{"formula": "amorphous SiO₂ with a surface OH concentration of 4.1 × 10¹⁴ cm⁻²", "case": "etch step (*O)3SiF + CH3F(g) → (*O)2SiF2 + *OCH3 (CH3F breaking the Si-O back bond), Si site with initial bond lengths Si-F 1.58 Å and Si-O 1.60, 1.61, 1.63 Å, breaking the 1.63 Å bond, 1.45 nm² cell", "xc": "RPBE//r²SCAN+rVV10", "remark": "not checked against measurements; one patch of a glass that a learned potential made; one site of one small amorphous model; the reference surface relaxed to a lower form; the surface is metastable, as it has a lower form", "energy change on adsorption of the intact reactant (negative if bound) [eV]": 0.15, "ΔE (separated reactants → product) [eV]": -1.11}
{"formula": "bare Si(100), with buckled dimers (p(2×2))", "case": "reaction SiMe3Cl → SiMe3* + Cl* (dissociative adsorption), in-plane supercell area 1.18 nm²", "xc": "HSE06-D3(BJ)//r²SCAN+rVV10", "remark": "not checked against measurements", "energy of adsorption before reaction, with negative values for bound states [eV]": -0.83, "reaction energy ΔE, separated reactants → product [eV]": -2.44, "E_rxn at the most stable site found (product vs. separated reactants) [eV]": -2.53}